- MgTiN2 (Pmmn): GGA-PBEsol (remark: doubtful) electron band mass 0.33 m₀
- CdMg2S2Se (R3m), external pressure of 8 GPa: HSE relative volume change -10.87 %
- TiNbMoP3 (R3): r²SCAN formation energy from the elements -1.01 eV atom⁻¹
- Zr2Zn3Al (Pmm2): r²SCAN density of electronic states g(E) within roughly 0.2 eV on either side of the Fermi level 0.484 states/eV per atom
- RaSrSTe (R3m), on the lattice of BaSrSTe: r²SCAN calculated minimum direct band gap 2.466 eV
- GaAl2As3 (P3m1): GGA-PBEsol calculated minimum direct band gap 1.057 eV
- Pb6SiO8 (F-43m): r2SCAN+rVV10 electron band mass 0.44 m₀
- gallium niobate (F-43m): BLYP calculated bandgap energy 4.89 eV
- Co4Si (I4/m), -1.5% uniaxial deformation along [001]: PBEsol+DMFT max. long-lived d moment (PM state) 0.461 μB, max. d-shell μ_inst 1.499 μB, ratio of the quasiparticle effective mass to the band mass 1.800
- ordered YAgTe0.5S0.5Se (Cm): GGA-PBEsol formation energy from the elements -1.18 eV atom⁻¹
- Ba2IrZnO6 (Fm-3m): HSE (remark: not the ground state) calculated bandgap energy 1.55 eV
- Nb4TaMo (P-3m1): MACE-MPA-0 (machine-learned potential) bulk elastic modulus 197 GPa
- Cu6AlGa (P-6m2): PET-MAD-S 1.6 (machine-learned potential) V/N 12.1 Å^3/atom
- Ru2Co2Ni (P2/m), -3% biaxial strain in the (001) plane: HSE (remark: doubtful) V/N 12.3 Å^3/atom
- CdBeZn2O4 (I-42m): GGA-PBEsol V/N 11.0 Å^3/atom
- antiperovskite Sr3SnO (Pm-3m), -1.2% equibiaxial strain in (001): N12 energy relative to the unstrained structure 2.984 meV atom⁻¹, ⟨σ∥⟩ (tension positive) -1.346 GPa